Crystal	Space group	Theory	Remark	Heat of formation [eV/atom]	measured
orthorhombic CoFe$_{2}$	Fmmm	PBE	-	-0.02	-
hexagonal DyCoPt	P6$_{3}$/mmc	PBE	-	-0.65	-
Zr2AgCu3	P3m1	SevenNet-0 (machine-learned potential)	-	0.20	-
SiCoGe	P-62m	PBE	doubtful: it includes the strain energy of another functional's geometry	0.30	-
CsNaCl2	Cmcm	PET-OMAD-S (machine-learned potential)	-	-1.90	-
trigonal MgGeN$_{2}$	P3m1	PET-OMat-S (machine-learned potential)	-	-0.43	-
orthorhombic ZrTaNbN$_{3}$	Imm2	PET-OMAD-S (machine-learned potential)	-	-1.43	-
orthorhombic CuAgAl	Pmmm	PET-OMat-S (machine-learned potential)	-	0.23	-
orthorhombic HfVRe	Imma	PBE	doubtful: it includes the strain energy of another functional's geometry	-0.44	-
B4 Fe2 Mn1 Ni1	Pm	PBE	doubtful: it includes the strain energy of another functional's geometry	-0.32	-
Ta3SbO10	Pmm2	r2SCAN	doubtful: it includes the strain energy of another functional's geometry	-2.60	-
tetragonal GeSb$_{2}$Te$_{4}$	I$\bar{4}$m2	WC	doubtful: it includes the strain energy of another functional's geometry	0.01	GeSb2Te4 (layered tetradymite-like, R-3m): formation enthalpy -79.14 kJ/mol, or -0.1172 eV/atom (298 K, silver-saturated, extrapolated from 455-505 K, EMF of galvanic cells)